DFT results

According to harmonic transition-state theory on optB88-vdW//rev-vdW-DF2, the reaction CH2CH2CH2C* → CHCH2CH2C* + H* on Ir(111) (remark: the same calculation in rev-vdW-DF2 missed its lab check on barriers) has a log10(k_1/s⁻¹), forward step, T = 200 °C of 7.6, a log10(k_1/s⁻¹), forward step, T = 300 °C of 8.5, a log10(k_1/s⁻¹), forward step, T = 400 °C of 9.2 and a 300 °C reverse rate constant per site at unit coverages, log10(k/s⁻¹) of 8.6.
According to harmonic transition-state theory on RPBE//rev-vdW-DF2, the reaction (Cp)* → cyclo[CCHCHCHCH]* + H* on Rh(111) precovered with 9.9 O per nm² (1.01 nm² cell) (remark: the layer rearranges into a higher form than its reference, and a lower one may exist; the search may have missed a lower arrangement of the layer) has a log10(k_1/s⁻¹), forward step, T = 200 °C of 0.6, a log10(k_1/s⁻¹), forward step, T = 300 °C of 3.0, a log10(k_1/s⁻¹), forward step, T = 400 °C of 4.6 and a 300 °C reverse rate constant per site at unit coverages, log10(k/s⁻¹) of 11.8.